{"compound": "near-interface Ga vacancy in a pseudomorphic Al₀.₂₅Ga₀.₇₅N/GaN(0001) heterostructure", "system": "1.6 Å into the Al0.25Ga0.75N from interface 1, the Ga face, (0001), of GaN against Al0.25Ga0.75N, at a site bonded to 4 N", "method": "HISS", "remark": "one site in one model; the defect moves or rebonds away from this site; a broken-symmetry spin state; the same calculation in HSE06 missed its lab check", "Hubbard U of the defect level, U_eff, with q = +2 as the middle charge state [eV]": -0.78, "Hubbard U of the defect level, U_eff, with q = +1 as the middle charge state [eV]": 0.86}
{"compound": "interstitial O near SiO₂ on Si-strained Si₀.₅Ge₀.₅(001)", "system": "0.3 Å into the amorphous SiO2 from interface 1, bonded to 2 Si at charge 0, bonded to 2 Si at charge -2", "method": "HISS", "remark": "one site in one model; its rebonding leaves an atom further out short of a bond; the same calculation in HSE06 missed its lab check", "Hubbard U of the defect level, U_eff, with q = -1 as the middle charge state [eV]": -2.75}
{"compound": "N on O's site near the interface of amorphous Al2O3 on amorphous InGa3Zn2O8", "system": "1.2 Å into the amorphous Al2O3 from interface 1, at a site bonded to 2 Al + 1 Ga", "method": "TASK", "remark": "one site in one model; includes a wider rearrangement of the stack; not converged with the cell's size; an unsure charge correction; the same calculation in HSE06 missed its lab check", "Hubbard U of the defect level, U_eff, with q = +4 as the middle charge state [eV]": 1.33, "Hubbard U of the defect level, U_eff, with q = +3 as the middle charge state [eV]": -0.55}
{"compound": "vacancy on a W site near the interface of amorphous Al₂O₃ on monolayer WSe₂", "system": "3.2 Å into the monolayer WSe2 from interface 2, at a site bonded to 6 Se", "method": "r²SCAN+rVV10", "remark": "one site in one model; includes a wider rearrangement of the stack; the carrier is trapped on other atoms nearby; not converged with the cell's size; a broken-symmetry spin state; the same calculation in HSE06 missed its lab check", "Hubbard U of the defect level, U_eff, with q = -2 as the middle charge state [eV]": 0.17, "Hubbard U of the defect level, U_eff, with q = -3 as the middle charge state [eV]": 0.47}
{"compound": "O vacancy near the o-HfO₂(100)/a-SiO₂ interface", "system": "5.7 Å into the orthorhombic HfO2 from interface 2, at a site bonded to 3 Hf", "method": "DFT-r2SCAN", "remark": "one site in one model; a nearby site is lower; a lower state of another sort isn't counted; the same calculation in HSE06 missed its lab check", "Hubbard U of the defect level, U_eff, with q = +1 as the middle charge state [eV]": 0.46}
{"compound": "Cl_i near the a-HfO₂/a-InGaZn₄O₇ interface", "system": "3.2 Å into the amorphous InGaZn4O7 from interface 2, bonded to 3 Hf + 1 In + 1 Zn at charge +3, bonded to 2 Zn at charge -1", "method": "HISS", "remark": "one site in one model; not converged with the cell's size; the same calculation in HSE06 missed its lab check", "Hubbard U of the defect level, U_eff, with q = 0 as the middle charge state [eV]": 0.01}
{"compound": "Ga_Si near the interface of the SiO₂-capped polar faces of Al₀.₂₅Ga₀.₇₅N", "system": "2.0 Å into the amorphous SiO2 from interface 2, the N face, (000-1), of Al0.25Ga0.75N against SiO2, at a site bonded to 1 N + 3 O", "method": "DFT-HSE06", "remark": "one site in one model; not converged with the cell's size; a broken-symmetry spin state; this method missed its lab check", "Hubbard U of the defect level, U_eff, with q = 0 as the middle charge state [eV]": 1.23}
{"compound": "Si vacancy near the interface of nitrided SiO2 on Si(110)", "system": "2.7 Å into the Si from interface 1, at a site bonded to 4 Si", "method": "DFT-r2SCAN", "remark": "one site in one model; a nearby site is lower; a lower state of another sort isn't counted; the defect moves or rebonds away from this site; includes a wider rearrangement of the stack; its rebonding leaves an atom further out short of a bond; not converged with the cell's size; the same calculation in HSE06 missed its lab check", "Hubbard U of the defect level, U_eff, with q = +1 as the middle charge state [eV]": 0.36, "Hubbard U of the defect level, U_eff, with q = 0 as the middle charge state [eV]": 0.76}
{"compound": "self-trapped holes (a peroxide at charge +2) in amorphous Ga-Zn oxide (Ga:Zn = 1:2)", "system": "on atoms within a few Å of an O site at the top of the valence band, originally bonded to Zn at 1.94 Å, Zn at 1.95 Å, Zn at 1.99 Å, Zn at 2.04 Å", "method": "HSE06 (relaxed in HSE06)", "remark": "a learned potential made the glass; not checked against measurements, and a related check on crystals missed; one site in one model", "effective correlation energy U_eff [eV]": -0.04}
{"compound": "H_i near the a-Al₂O₃/a-Si₃N₄ interface", "system": "2.3 Å into the amorphous Si3N4 from interface 2, bonded to 1 N at charge +1, bonded to 1 Al + 1 Si at charge -1", "method": "DFT-HSE06", "remark": "one site in one model; the H stays a proton, with its electrons on the stack's own atoms; its depth differs with its charge; this method missed its lab check", "Hubbard U of the defect level, U_eff, with q = 0 as the middle charge state [eV]": -3.53}
{"compound": "interstitial C close to the interface of a nitrided SiO₂ layer on 4H-SiC(112̄0)", "system": "5.3 Å into the amorphous SiO2 from interface 2, bonded to 1 O + 1 Si at charge +2, bonded to 1 O + 2 Si at charge -1", "method": "TASK", "remark": "one site in one model; includes a wider rearrangement of the stack; the same calculation in HSE06 missed its lab check", "Hubbard U of the defect level, U_eff, with q = +1 as the middle charge state [eV]": -0.11, "Hubbard U of the defect level, U_eff, with q = 0 as the middle charge state [eV]": 3.70}
{"compound": "vacant O site near the boundary between non-crystalline La₂O₃ and non-crystalline SiO₂", "system": "6.1 Å into the amorphous La2O3 from interface 1, at a site bonded to 4 La", "method": "TASK", "remark": "one site in one model; a nearby site is lower; a lower state of another sort isn't counted; includes a wider rearrangement of the stack; not converged with the cell's size; a lower structure may be missing; the same calculation in HSE06 missed its lab check", "Hubbard U of the defect level, U_eff, with q = +1 as the middle charge state [eV]": 1.11}
{"compound": "O_i in a-In-Ga-Zn-O (In:Ga:Zn = 10:1:1)", "system": "at a site where it rests at charge 0 as a peroxide ion, with O bonded to In at 2.23 Å, In at 2.25 Å, and O bonded to Zn at 1.97 Å, In at 2.26 Å, In at 2.41 Å", "method": "DD-PBE0", "remark": "a learned potential made the glass; not checked against measurements, and a related check on crystals missed; a single hole may be bound too weakly; one site in one model", "effective correlation energy U_eff [eV]": -0.53}
{"compound": "substitutional N at the O site in low-density amorphous InGaZnO₄ (ρ = 4.75 g/cm³)", "system": "mean over sites", "method": "DD-PBE0", "remark": "a learned potential made the glass; not checked against measurements, and a related check on crystals missed; a single hole may be bound too weakly", "effective correlation energy U_eff [eV]": 0.60}
{"compound": "a P vacancy near the interface of HfO2 on In-terminated InP(001)", "system": "2.0 Å into the InP from interface 2, the lower cation-terminated (001) face of InP against HfO2, at a site bonded to 4 In", "method": "DFT-r2SCAN", "remark": "one site in one model; the defect moves or rebonds away from this site; includes a wider rearrangement of the stack; not converged with the cell's size; the same calculation in HSE06 missed its lab check", "Hubbard U of the defect level, U_eff, with q = -2 as the middle charge state [eV]": -0.09, "Hubbard U of the defect level, U_eff, with q = -3 as the middle charge state [eV]": 0.57}
{"compound": "interstitial O in amorphous In-Ga-Zn oxide (In:Ga:Zn = 2:1:2)", "system": "at a site where it rests at charge 0 as a peroxide ion, with O bonded to Ga at 1.88 Å, In at 2.24 Å, and O bonded to In at 2.19 Å, In at 2.24 Å", "method": "HSE06 (relaxed in HSE06)", "remark": "a learned potential made the glass; not checked against measurements, and a related check on crystals missed; one site in one model; includes a lasting rearrangement of the glass; a lower form of another sort isn't counted", "effective correlation energy U_eff [eV]": -0.98}